DFT results

C₄H₇I₂NTe₂ (Cc, monoclinic), +3.6% strain applied along the [001] axis
functional: DFT (r2SCAN)
volume: 18.0 Å³/atom

SbSeBr (P6₃mc, hexagonal), with the lattice vectors of SbSeCl
functional: HSE06+D3
calculated Eg: 1.34 eV
experimental value: unstrained SbSeBr (Pnma): band gap 1.92 eV (single crystal, photoconductivity spectrum)